{"compound": "amorphous InGaZnO4", "system": "O atom (bonded to 1 Ga and 2 Zn; 3.18 Å from the defect) at an O vacancy holding one H (charge +1; as H on metal; the missing O was bonded to 3 In and 1 Zn; nearest metals Zn at 1.8 Å, In at 2.2 Å, In at 2.3 Å, In at 2.5 Å and Zn at 3.0 Å)", "method": "DFT-r2SCAN", "remark": "not checked against measurements; a learned potential made the glass; without the cell's charged background, about 0.2 eV higher per unit of positive charge; with the core hole its sign may differ", "initial-state O 1s core-level binding energy shift relative to the O average in the defect-free film [eV]": 0.42, "ΔE_B(O 1s, initial state) with respect to the same site in the defect-free cell [eV]": -0.01}